ZrSSe-on-ZrSe2 bilayer, AbC BcA stacked, with the ZrSSe layer ordered Se-Zr-S upward, site order bottom to top, uppercase = anion, coherently strained layers | rev-vdW-DF2 (remark: not checked against measurements; sensitive to the choice of valence shells) | total energy relative to the AbC AbC-stacked bilayer: 38.27 meV per unit cell | vertical distance between the nearest atomic planes of adjacent layers: 3.161 Å
HfSSe/ZrS2 heterobilayer (HfSSe on top, ordered Se-Hf-S from the bottom) at the midpoint between the AbC AbC and AbC BcA stackings, site order bottom to top, uppercase = anion, coherently strained layers | HSE06-D3(BJ) on r2SCAN+rVV10 geometries (remark: not checked against measurements; sensitive to the layer spacing, which this method didn't relax) | total energy relative to the AbC AbC-stacked bilayer: 38.88 meV per unit cell
ZrSSe/ZrS2 heterobilayer (ZrSSe on top, ordered S-Zr-Se from the bottom) at the midpoint between the AbC AbC and AbC BcA stackings, site order bottom to top, uppercase = anion, coherently strained layers | rev-vdW-DF2 (remark: not checked against measurements; sensitive to the choice of valence shells) | total energy relative to the AbC AbC-stacked bilayer: 27.41 meV per unit cell | vertical distance between the nearest atomic planes of adjacent layers: 3.069 Å